SrSO4 (I41/amd) | PET-OMAD-S (machine-learned potential) | elastic constant C44 28.67 GPa | Poisson's ratio (Hill average) 0.358 | longitudinal speed of sound in a polycrystal 5.055 km/s | transverse speed of sound in a polycrystal 2.378 km/s | elastic Debye temperature 331.4 K [lab value: SrSO4 (celestite, Pnma): Poisson's ratio = 0.38, longitudinal speed of sound = 5280 m/s, transverse speed of sound = 2.33 km/s (isotropic polycrystal average)]
BaSrCdAs2 (Cmc2_1, orthorhombic) | DFT-PBEsol | volume 29.4 Å³/atom
Ga4AlN2As3 (R3m, rhombohedral) | PET-OMat-S (machine-learned potential) | formation energy -0.18 eV/atom
Si4C3Ge (Pmm2, orthorhombic), +2% biaxial strain in the (001) plane | DFT (r2SCAN) (remark: doubtful: the k-mesh, or the interpolation on it, may be too coarse) | longest distance from Ge to its first shell of neighbours 2.316 Å